MACE-MPA-0 (machine-learned potential) gives HfZrNiSi3 in Amm2 a VRH shear modulus G of 58.76 GPa, a Young's modulus (Voigt–Reuss–Hill average) of 152.3 GPa, a νH of 0.296, a speed of sound (longitudinal, polycrystalline) of 5.359 km/s, a polycrystalline shear wave velocity of 2.884 km/s and a Debye temperature derived from elastic moduli of 379.1 K.
GGA-PBEsol gives Y2VAsO8 in I-4m2, no. 119 a VRH shear modulus G of 53.75 GPa, a Young's modulus (Voigt–Reuss–Hill average) of 142.6 GPa, a highest Gamma-point phonon wavenumber of the calculated cell of 895.2 cm⁻¹, an alloy formation enthalpy from the I41/amd parent compounds YVO4 and YAsO4 of -0.288 meV/atom, a νH of 0.327 and a speed of sound (longitudinal, polycrystalline) of 6.775 km/s.
PET-OMat-S (machine-learned potential) predicts that MgPtCu2 in P4/mmm has a VRH shear modulus G of 58.36 GPa, a Young's modulus (Voigt–Reuss–Hill average) of 152.3 GPa, an elastic stiffness constant C11 of 178.2 GPa, an elastic stiffness constant C12 of 108.8 GPa, an elastic stiffness constant C13 of 103.5 GPa and an elastic stiffness constant C33 of 185.2 GPa.
PET-OMat-S (machine-learned potential) predicts that BaSr2S3 in Immm, no. 71 has a VRH shear modulus G of 15.96 GPa, a Young's modulus (Voigt–Reuss–Hill average) of 42.03 GPa, a νH of 0.317, a speed of sound (longitudinal, polycrystalline) of 4.066 km/s, a polycrystalline shear wave velocity of 2.107 km/s and a Debye temperature derived from elastic moduli of 222.4 K.
MACE-MPA-0 (machine-learned potential) gives TiW6 in R-3m, no. 166 a VRH shear modulus G of 132.1 GPa, a Young's modulus (Voigt–Reuss–Hill average) of 348.9 GPa, an elastic stiffness constant C11 of 493.9 GPa, an elastic stiffness constant C12 of 231.7 GPa, an elastic stiffness constant C13 of 243.6 GPa and an elastic stiffness constant C33 of 490.1 GPa.
PET-OMat-S (machine-learned potential) gives RbMgP in P4/nmm, no. 129 a VRH shear modulus G of 17.55 GPa, a Young's modulus (Voigt–Reuss–Hill average) of 42.40 GPa, an elastic stiffness constant C11 of 65.54 GPa, an elastic stiffness constant C12 of 9.78 GPa, an elastic stiffness constant C13 of 13.74 GPa and an elastic stiffness constant C33 of 27.64 GPa.
GGA-PBEsol predicts that LuCuSe2 in C2/m has a VRH shear modulus G of 30.02 GPa, a Young's modulus (Voigt–Reuss–Hill average) of 76.98 GPa, a νH of 0.282, a speed of sound (longitudinal, polycrystalline) of 3.581 km/s and a polycrystalline shear wave velocity of 1.972 km/s.
MACE-MPA-0 (machine-learned potential) gives BaNb2O6 in C2/m a VRH shear modulus G of 35.68 GPa, a Young's modulus (Voigt–Reuss–Hill average) of 92.61 GPa, a highest Gamma-point phonon wavenumber of the calculated cell of 796.1 cm⁻¹, a νH of 0.298, a speed of sound (longitudinal, polycrystalline) of 5.121 km/s and a polycrystalline shear wave velocity of 2.748 km/s.